reaction SiH2Cl2* → SiHCl2* + H* on Si-terminated IrSi(011) (axes b < a < c) precovered with 5.1 F per nm², 1.57 nm² cell
functional: rev-vdW-DF2
d(Si–H) at the transition state for the bond being cleaved: 1.65 Å
transition-state imaginary-mode wavenumber with immobile slab atoms, sign dropped: 54 cm-1
q_Bader(ads) at the TS: 0.19 e
ZPE correction to E_a,fwd: 0.00 eV

surface reaction Si2H6(ad) → SiH3SiH2(ad) + H(ad) on the Si termination of tetragonal WSi2(112) in the presence of preadsorbed Si (9.6 atoms per nm²), 1.24 nm² cell
functional: rev-vdW-DF2
remark: the surface itself rearranges
d(Si–H) at the transition state for the bond being cleaved: 1.67 Å
transition-state imaginary-mode wavenumber with immobile slab atoms, sign dropped: 172 cm-1
q_Bader(ads) at the TS: -0.25 e
ZPE correction to E_a,fwd: -0.07 eV

SiH2Cl2* → SiHCl2* + H* step on CsCl-type RuSi(110) with Ru/Si termination and a tmm precoverage of 2.1 nm⁻², 0.97 nm² cell, tmm: trimethylenemethane
functional: rev-vdW-DF2
remark: the surface itself rearranges; the layer rearranges into a higher form than its reference, and a lower one may exist
d(Si–H) at the transition state for the bond being cleaved: 2.84 Å
transition-state imaginary-mode wavenumber with immobile slab atoms, sign dropped: 148 cm-1
q_Bader(ads) at the TS: -0.42 e
ZPE correction to E_a,fwd: -0.06 eV